{"compound": "amorphous InGaZnO4 of low density (5.24 g/cm³)", "system": "O atom (bonded to 2 Ga and 1 Zn at 1.84 to 2.01 Å), defect-free, quenched sample 8", "method": "r²SCAN", "remark": "such values missed their lab check; a learned potential made the glass", "oxygen-17 quadrupolar coupling C_Q [MHz]": -4.98, "η (EFG)": 0.80}